Simulation summary

rhombohedral Sc5Ti3N8 in R-3m, No. 166
functional: r2SCAN meta-GGA
phonon-limited resistivity at 300 K along the best direction in r2SCAN, with any correction for spin-orbit coupling: 15.05 μΩ cm

orthorhombic Au2InGe in Pmmn, No. 59
functional: r2SCAN meta-GGA
volume: 20.7 Å³/atom

monoclinic LiSr2Fe2N3 in C2/c, No. 15, (1 0 1)-oriented surface
functional: r2SCAN meta-GGA
surface energy: 1.02 J/m2

Ag2Au3Ga in C2/c
functional: r2SCAN meta-GGA
shear modulus: 21 GPa
Young's modulus: 60 GPa

hexagonal TaGeH in P-6m2, No. 187
functional: r2SCAN meta-GGA
bulk modulus: 180 GPa

tetragonal VWNi6 in P4/mmm, No. 123
functional: r2SCAN meta-GGA
root-mean-square Fermi velocity: 3.59 10⁵ m/s
plasma frequency along a: 4.47 eV
plasma frequency along b: 4.47 eV
plasma frequency along c: 2.77 eV

rhombohedral MgTiF6 in R-3, No. 148
functional: BSE on r2SCAN
linear dichroism of the F K edge: 0.10 Mb
depth of the F K edge's first peak under the conduction band by the Bethe-Salpeter equation: 4.4 eV

InAsTe3 in P21/m
functional: rev-vdW-DF2
theoretical band gap: 0.00 eV